Calculated properties

| Compound | Space group | Case | Functional | Remark | Formation energy [eV] |
|---|---|---|---|---|---|
| Ir4InSe8 | I-4m2 | In_i^{0}, 26 atoms per supercell, pure elements as reference | DFT-PBEsol | - | -0.50 |
| In3Al3P4Sb2 | P1 | V_In^{0} (next to 3 P and 1 Sb), 48 atoms per supercell, pure elements as reference | SevenNet-l3i5 (machine-learned potential) | - | 1.49 |
| TiAl7 | P2/m | N_i^{0}, 32-atom simulation cell, Ti-rich chemical potentials | rev-vdW-DF2 | doubtful: it includes the strain energy of another functional's geometry | -1.04 |
| Sc2In3Ga3N8 | P3m1 | neutral Sc-on-In antisite (site 3 of 3), 48-atom cell, from the pure elements | vdW-DF3-opt2 | doubtful: it includes the strain energy of another functional's geometry | -3.72 |
| Sc3PtGa2Al3 | P-62m | neutral Sc-on-Al antisite, 27-atom cell, from the pure elements | PET-OMAD-S (machine-learned potential) | - | 0.83 |
| MgLaGa2Al | I-4m2 | V_Ga^{0}, 25 atoms per supercell, pure elements as reference | DFT-HSE06 | doubtful: it includes the strain energy of another functional's geometry | 0.85 |
| Hf2PtS6 | P-3m1 | V_Pt^{0}, 36 atoms per supercell, pure elements as reference | OFR2 | doubtful: it includes the strain energy of another functional's geometry | 3.94 |
| Cs2ScCoBr6 | P-3m1 | Cs_i^{0}, 30 atoms per supercell, pure elements as reference | DFT-r2SCAN | - | 1.34 |
| Hf3NbS8 | P-3m1 | S_i^{0}, 36 atoms per supercell, pure elements as reference | HSE06+D3(BJ) | doubtful: it includes the strain energy of another functional's geometry | 1.26 |
| Y8BTe4S3 | R-3m | V_Te^{0} (site 1 of 2), 32 atoms per supercell, pure elements as reference | DFT-r2SCAN | - | 3.94 |
| In2GaAlN4 | Amm2 | V_Al^{0}, 32 atoms per supercell, pure elements as reference | DFT-HSE06 | doubtful: it includes the strain energy of another functional's geometry | 8.68 |
| Nb10Si7 | P-31m | V_Nb^{0} (site 2 of 3), 34-atom simulation cell, Nb-rich chemical potentials | r²SCAN-L | doubtful: it includes the strain energy of another functional's geometry | 2.14 |
| Ga5AlSn | P4/mmm | Ga_Sn^{0}, 28 atoms per supercell, pure elements as reference | DFT (LDA) | doubtful: it includes the strain energy of another functional's geometry | 0.09 |
| ordered Hf0.5Zr0.5V2 | F-43m | v_Hf^{0}, 24 atoms per supercell, pure elements as reference | DFT-PBEsol | - | 3.46 |
| Pt12AgZn3 | P4/mmm | neutral Pt vacancy (site 4 of 5), 32-atom cell, from the pure elements | MACE-MPA-0 (machine-learned potential) | - | 0.97 |
| ZrPtSSe3 | Pm | S_Pt^{0}, 24 atoms per supercell, pure elements as reference | LAK | doubtful: it includes the strain energy of another functional's geometry | 3.09 |
| RuCoAl | F-43m | Al_Ru^{0}, 24 atoms per supercell, pure elements as reference | DFT-r2SCAN | doubtful: it includes the strain energy of another functional's geometry | 0.82 |
| CaAu4Al8Si | P4mm | V_Au^{0} (site 3 of 4), 28 atoms per supercell, pure elements as reference | SevenNet-0 (machine-learned potential) | - | 1.96 |
| Bi3PS3 | P2_1/m | V_Bi^{0} (next to 3 P and 3 S), 28 atoms per supercell, pure elements as reference | DFT-PBEsol | - | 3.08 |
| Sr3PdGa3 | P-1 | V_Sr^{0} (next to 5 Ga and 3 Pd), 28 atoms per supercell, pure elements as reference | DFT-PBEsol | - | 2.22 |
| CaCu4In | F-43m | V_In^{0}, 24 atoms per supercell, pure elements as reference | PET-MAD-S 1.6 (machine-learned potential) | - | 1.60 |
| Hf2AlSi2 | Immm | V_Al^{0}, 30 atoms per supercell, pure elements as reference | DFT-HSE06 | doubtful: it includes the strain energy of another functional's geometry | 0.43 |
| ordered Ba0.25Ca0.75Al2 | R3m | V_Al^{0} (site 3 of 4), 48 atoms per supercell, pure elements as reference | mBEEF | doubtful: it includes the strain energy of another functional's geometry | 1.07 |
| AgSO4 | P-1 | V_O^{0} (site 4 of 4), 36 atoms per supercell, pure elements as reference | DFT-HSE06 | doubtful: it includes the strain energy of another functional's geometry | 0.90 |
| TiTaGe | P31m | neutral Ta vacancy, 27-atom cell, from the pure elements | DFT-HSE06 | doubtful: it includes the strain energy of another functional's geometry | 2.21 |
| Pb3Sn3SSe5 | P3m1 | V_Sn^{0} (site 2 of 3), 36 atoms per supercell, pure elements as reference | DFT-HSE06 | doubtful: it includes the strain energy of another functional's geometry | 1.02 |
| BaYAgSSe2 | Cmcm | neutral Y-on-Ag antisite, 36-atom cell, from the pure elements | PET-OMat-S (machine-learned potential) | - | -0.51 |
| Sn2Ge5C | Pm | C_i^{0}, 32 atoms per supercell, pure elements as reference | DFT-r2SCAN | - | 1.68 |
| In6Ga2N5As3 | P3m1 | O_i^{0}, 48 atoms per supercell, pure elements as reference | DFT-PBEsol | doubtful: the cells may differ in a second way, such as a distortion that only some of them made, so their differences needn't come from the stated change | -3.12 |
| Cd2Zn4S3Se3 | Pm | neutral S vacancy (site 2 of 3), 24-atom cell, from the pure elements | DFT-PBEsol | - | 3.23 |
| Au5AgSi | P4/mmm | V_Si^{0}, 28 atoms per supercell, pure elements as reference | TM | doubtful: it includes the strain energy of another functional's geometry | 1.13 |
| Sr2Rh3Pt | R-3m | neutral Rh-on-Pt antisite, 24-atom cell, from the pure elements | vdW-DF-cx | doubtful: it includes the strain energy of another functional's geometry | 1.17 |